## Bi$_{3}$Gd$_{5}$ (Pnma)
r²SCAN+rVV10 results
computed band gap E$_{g}$: 0.0 eV

## La$_{6}$CN$_{2}$F$_{3}$ (C2/m)
r2SCAN meta-GGA results
E$_{f}$: -2.1 eV per atom